| Crystal | Symmetry | Case | Method | Remark | Result |
|---|---|---|---|---|---|
| reactant complex of the gas-phase abstraction Ti(N(CH3)2)4 + CH3 → Ti(CH3NCH2)(N(CH3)2)3 + CH4 | - | S = 1/2 | ωB97X-D3(BJ) | - | C-H distance (bond that the reaction breaks) 1.10 Å; C-H Mayer bond order (bond that the reaction breaks) 0.92; C-H distance (bond that the reaction forms) 2.70 Å; C-H Mayer bond order (bond that the reaction forms) 0.02 |
| reaction MoI4(g) + SiH4(g) → Mo(SiH3)I3(g) + HI(g) | - | - | PBE0-D3(BJ)//ωB97X-D3(BJ) | not checked against measurements | reaction enthalpy at 298 K 98.0 kJ/mol |
| InGaZnO4 quenched into the amorphous state at 3 K ps⁻¹ | - | O atom (neighbours Ga at 1.91 Å (which has 5 O), Zn at 1.94 Å (3 O), In at 2.12 Å (5 O); 2.93 Å from the defect) at an O vacancy (charge +1; the missing O was bonded to 1 In, 1 Ga and 2 Zn; nearest metals Ga at 1.6 Å, In at 2.1 Å, Zn at 2.5 Å, Zn at 2.5 Å and Zn at 3.7 Å) | LAK on r²SCAN geometries | not checked against measurements; a learned potential made the glass; this form is never the stable one in HSE06 | isotropic ¹⁷O hyperfine coupling -45.7 MHz; principal ¹⁷O hyperfine value (smallest in size) -33.2 MHz; principal ¹⁷O hyperfine value (middle in size) -33.4 MHz; principal ¹⁷O hyperfine value (largest in size) -70.4 MHz |
| CH3CCH3* dissociation to CH3CCH2* and H* on C54-phase TiSi2(131) with mixed Si/Ti termination (indexed with a < b < c) | - | - | rev-vdW-DF2 | - | C-H distance in the transition state (breaking bond) 1.71 Å; magnitude of the transition state's imaginary frequency (rigid slab) 790 cm-1; net Bader charge on the adsorbate in the transition state -1.23 e; zero-point correction to the forward barrier -0.13 eV |
| gas-phase dissociative electron attachment e⁻ + InMe2(NMe2) → InMe(NMe2)⁻ + CH3 | - | - | ωB97M-V//ωB97X-D3(BJ) | not checked against measurements | thermochemical threshold energy at 0 K 1.16 eV |
| single gas-phase pair of neutral C and Si atoms | - | lowest electronic state found, relative to the separated-atom limit | scalar-relativistic CCSD(T) | not checked against measurements; less sure, as one determinant describes the pair poorly | interaction energy (1.2 Å apart) 4.696 eV; interaction energy (1.3 Å apart) 0.750 eV |
| surface-hydroxylated m-HfO2(001) (7.6 OH_br/nm²) | - | N atom (in C8H25HfN4; bonded to 2 C and Hf, and to Hf of the surface) of reacted Hf(NMe2)4 (turned into C8H25HfN4 (with H from the slab, on Hf and O)), surface coverage 0.95 nm⁻² | PBEsol ΔSCF on r²SCAN+rVV10 geometries | its lab check passed, but had no case like this; other products may be lower | core-level N 1s binding energy (from the vacuum level of the adsorbate-free surface, calibrated to one measured line) 403.01 eV |
| conversion of aqueous [Ba(H2O)9]²⁺ to [Ba(NO3)(H2O)8]⁺ by uptake of NO3⁻ and loss of H2O | - | ligand, in any protonation state: nitrate | PBE0-D3(BJ)/SMD//B3LYP-D4 with 12 explicit outer waters | the same calculation in ωB97M-V/SMD missed its lab check; the method's mean absolute error on like measurements is 2.2 log units | log10 of the binding constant at 25 °C 2.1 |
| product-side complex along the gas-phase abstraction path from Nb(CH3)3Cl2 + SiH3 to Nb(CH3)3Cl + SiH3Cl | - | S = 1/2 | ωB97X-D3(BJ) | - | entropy at 298 K and 1 bar relative to the separated reactants -147.3 J/(mol K); Nb-Si distance (additional bond between the two reactants) 2.78 Å; Nb-Si Mayer bond order (additional bond between the two reactants) 0.33; Nb-H distance (additional bond between the two reactants) 2.33 Å; Nb-H Mayer bond order (additional bond between the two reactants) 0.13; total Hirshfeld charge on the first reactant's atoms -0.15 e |
| Mo | Im-3m | [0-11] step (for a miscut toward (100)) on the (211) surface, unreconstructed, monatomic step, from vicinal (12 5 5), terrace width 15.3 Å | r²SCAN+rVV10 on rescaled PBEsol geometries | such dipoles came out smaller than the few measured ones | step dipole moment per period (positive if it lowers the work function) 0.163 D |
| gas-phase dissociation Ru(acac)(cod)⁻ → Ru(cod)⁻ + acac | - | acac: acetylacetonato, cod: 1,5-cyclooctadiene | ωB97M-V//ωB97X-D3(BJ) | not checked against measurements | dissociation energy at 0 K 5.31 eV |
| gas-phase dissociative ionization e⁻ + Cu(acac) → Cu⁺ + acac + 2 e⁻ | - | acac: acetylacetonato | r²SCAN-D4//ωB97X-D3(BJ) | not checked against measurements | thermochemical threshold energy at 0 K 11.75 eV |
| clean AlN(10-10) surface | - | reaction Al(CH3)3(g) → Al(CH3)2* + CH3* (dissociative adsorption; Al(CH3)2 goes to the N atom and CH3 to the Al atom) at two bonded surface atoms (bare Al and bare N), lateral cell area of 1.23 nm² | r²SCAN+rVV10 | - | zero-point correction to the activation barrier (from the adsorbed state) -0.01 eV; zero-point correction to the transition-state energy (relative to the separated reactants) 0.06 eV; zero-point correction to the adsorption energy before reaction 0.07 eV; zero-point correction to the reaction energy (from the separated reactants to the product) 0.09 eV |
| polar orthorhombic (Pca21) ZrO2 with Sc on 6.25% of the cation sites and compensating vacancies on 1.56% of the O sites | - | clamped to the polar phase's (111) plane at -2% biaxial strain, in its own lowest orientation, one quasi-random Zr30Sc2O63 cell | DFT-r2SCAN | not checked against measurements | energy relative to the polar Pca21 film -1.2 meV per formula unit |
| Si2Cl6* → 2 SiCl3* on Si-terminated NbSi2(10-12) | - | - | r²SCAN+rVV10//rev-vdW-DF2 | not checked against measurements | reaction energy (each species adsorbed separately) -1.13 eV |
| CoSi | P213 | free-standing (111) slab, 0.76 nm thick,, asymmetric slab of 12 atomic layers, Co-terminated top surface cut 0.71 Å above the next Si layer | RPBE on rescaled r²SCAN geometries | functionals differ widely on its moments | density of states at the Fermi level 0.665 states/(eV atom) |
| gas-phase dipolar dissociation e⁻ + FeI(CO)3 → FeI(CO)2⁻ + CO⁺ + e⁻ | - | - | B2GP-PLYP-D3(BJ)//ωB97X-D3(BJ) | not checked against measurements; the double hybrid and the other functionals disagree; a ground state's spin is unsure | thermochemical threshold energy at 0 K 13.55 eV |
| SiCl2F* → SiCl2* + F* step on the Ni-terminated δ-Ni2Si(100) slab (axes b < a < c) | - | - | harmonic transition-state theory on RPBE//rev-vdW-DF2 | - | log10 of the forward rate constant in s⁻¹ (200 °C) 0.4; log10 of the forward rate constant in s⁻¹ (300 °C) 2.6; log10 of the forward rate constant in s⁻¹ (400 °C) 4.1; log10 of the backward rate constant in s⁻¹ (300 °C, per site at unit coverages) 7.7 |
| diamond cubic Si | Fd-3m | substitutional Au, defects of charge -1, ignoring scattering from mobile carriers | r²SCAN + T-matrix and Boltzmann transport | this method missed its lab check on dopants that give free carriers; rough, as it's largely extrapolated to long waves; rough, as its electronic state depends on the k-points; sensitive to a small gap between the defect's levels | lattice thermal conductivity at 300 K (1e21 defects/cm³) 11.5 W/(m K) |
| gaseous Sb(SiH3) | - | name: (silyl)antimony | B2GP-PLYP-D3(BJ)//ωB97X-D3(BJ) | the singlet is spin-contaminated, so the true gap is probably about twice this | electronic energy of the singlet relative to the triplet 0.30 eV |
| aqueous [Ni(C6H15NO3)(H2O)2]²⁺ | - | octahedral, triplet, ligand bound by 3 alcohol OH and 1 amine N, protonated at coordinated alcohol O ×3; ligand, in any protonation state: triethanolamine | B3LYP-D4/C-PCM with no outer waters | - | bond length from Ni to the ligand's amine N 2.089 Å; shortest bond length from Ni to the ligand's alcohol OH 2.091 Å; longest bond length from Ni to the ligand's alcohol OH 2.103 Å; shortest bond length from Ni to water 2.074 Å; longest bond length from Ni to water 2.102 Å |
| decomposition of adsorbed Al(CH2CHCH2)(C2H5)2 to adsorbed Al(CH2CHCH2)(C2H5) and adsorbed C2H5 on Al/Ir-terminated IrAl(110) | - | - | RPBE//rev-vdW-DF2 | - | activation barrier from the adsorbed reactant 0.08 eV; energy of the transition state relative to the gas-phase reactant -1.06 eV |
| bare Cu(111) versus methylated amorphous SiO2 (a model of SiOCH), with 2.8 Si-CH3 and 1.4 OH per nm² | - | initial uptake of dichlorobis(cyclopentadienyl)hafnium with no inhibitor, precursor partial pressure 10 Pa | transition-state theory on r²SCAN+rVV10 (no better than guessing on published processes) | this method missed its lab check on sticking probabilities; first steps on ideal surfaces, not a film's selectivity; one patch of a glass that a learned potential made; the limits are for a further step that takes 1 s or no time; the slab may have a lower form; this approach missed its lab check on selectivity; uptake on Cu(111) may be too high | lower limit of log10 of the uptake rate on Cu(111) over that on SiOCH (150 °C) 0.7; lower limit of log10 of the uptake rate on Cu(111) over that on SiOCH (250 °C) -0.9; lower limit of log10 of the uptake rate on Cu(111) over that on SiOCH (350 °C) -0.6; upper limit of log10 of the uptake rate on Cu(111) over that on SiOCH (150 °C) 3.9; upper limit of log10 of the uptake rate on Cu(111) over that on SiOCH (250 °C) 4.4; upper limit of log10 of the uptake rate on Cu(111) over that on SiOCH (350 °C) 4.5 |
| reaction 60/13 Al3Ta(s) + [Al(N(CH3)2)3]2(g) → 32/13 Al4C3(s) + 6 AlN(s) + 60/13 TaC(s) + 18 H2(g) | - | - | optB88-vdW//rev-vdW-DF2 | this method missed its lab check, putting depositions too far uphill | electronic reaction energy -15.32 eV; reaction free energy with each gas at 1 bar (200 °C) -28.39 eV; reaction free energy with each gas at 1 bar (300 °C) -30.24 eV; reaction free energy with each gas at 1 bar (400 °C) -32.14 eV |
| scission of surface-bound SiHCH3 into surface-bound CH3 and SiH on Ru(0001) | - | - | r²SCAN+rVV10//rev-vdW-DF2 | not checked against measurements; a bond is so stretched that an adsorbate may be little more than its pieces | reaction energy (each species adsorbed separately) 0.41 eV |
| adsorbate-free Cu (111) facet | - | surface Cu atom (bonded to 9 Cu, and to N of the adsorbate; 0.1 Å above the adsorbate-free surface's top heavy atom) beside intact adsorbed aniline, surface coverage 1.14 nm⁻² | r²SCAN on r²SCAN+rVV10 geometries | - | Bader charge of Cu (ground state) 0.12 e; Bader charge of Cu (with the core hole, counting its charge) 0.62 e |
| the reaction Ir(CH2CHCCH2)(Cp)* → Ir(Cp)* + CH2CHCCH2* on Ir(111) | - | - | rev-vdW-DF2 | this method puts whole depositions too far uphill | reaction energy (each species adsorbed separately) -0.27 eV |
| porous organosilicate glass (SiCOH) with two methyl groups to three Si (modelled as Si27C18O45H54) | - | one Cl2 molecule, at one cell's lowest site, centred 2.83 Å from the nearest atom of the undisturbed glass, closest contact Cl to O 2.86 Å, at rest | r²SCAN+rVV10 | the glass is a bond-switching model; for the intact gas, which may also react with the glass | harmonic wavenumber of the guest with the glass held still (highest mode) 520 cm-1; harmonic wavenumber of the guest with the glass held still (2nd highest mode) 90 cm-1; harmonic wavenumber of the guest with the glass held still (3rd highest mode) 80 cm-1; harmonic wavenumber of the guest with the glass held still (4th highest mode) 50 cm-1; harmonic wavenumber of the guest with the glass held still (5th highest mode) 50 cm-1; harmonic wavenumber of the guest with the glass held still (6th highest mode) 30 cm-1 |
| the reaction Mo(HF)NF4* → MoNF4* + HF* on Mo/N-terminated β-Mo2N(001) | - | - | r²SCAN+rVV10//rev-vdW-DF2 | this method puts whole depositions too far uphill; may include the slab's own magnetism | reaction energy (each species adsorbed separately) -1.09 eV |
| β-Si3N4 | - | Sb atom occupying a Si lattice site, spin magnetic moments of 1 and 0 μB in charge states 0 and -1, respectively, metastable in charge state -1 | DD-r²SCAN | one charge is never the lowest (negative U); such values missed their lab check | vertical emission energy if radiative (electron capture at charge 0) 1.45 eV; vertical photoionization energy (electron release from charge -1) 3.80 eV; vertical emission energy if radiative (hole capture at charge -1) 3.15 eV; vertical photoionization energy (hole release from charge 0) 5.51 eV |
| SiH2(OH)-Ge(SiH3)3 + H2O2 reaction in water (Si–Ge bond oxidation, cluster model of SiGe) | - | microsolvated by 3 additional H2O, c(etchant) = 1 mol/L, oxidation in multiple steps | PBE0-D3(BJ)/SMD//B3LYP-D4 | this method missed its lab check; in ωB97M-V/SMD it lies below a neighboring minimum, so is no barrier from that side | Gibbs energy of the first transition state relative to the separated reactants (Si-O forms and H transfer, 25 °C) 67.5 kJ/mol; Gibbs energy of the second transition state relative to the separated reactants (2 H transfers, 25 °C) 64.2 kJ/mol |
| a regular O atom near the interface of amorphous HfO2 on amorphous InGa3Zn2O8 | - | 3.4 Å into the amorphous HfO2 from interface 1, total charge +1, reaction: O-H → H on another O, sought towards the channel's middle | DFT-r2SCAN | one path at one site in one model; an end point may not be fully relaxed; may include a change elsewhere in the stack; the path dips below its end; only H's modes are counted; not checked against measurements | zero-point correction to the forward barrier (with hydrogen) -0.028 eV; zero-point correction to the forward barrier (with deuterium) -0.020 eV; zero-point correction to the reverse barrier (with hydrogen) -0.035 eV; zero-point correction to the reverse barrier (with deuterium) -0.025 eV; zero-point correction to the reaction energy (with hydrogen) 0.007 eV; zero-point correction to the reaction energy (with deuterium) 0.005 eV |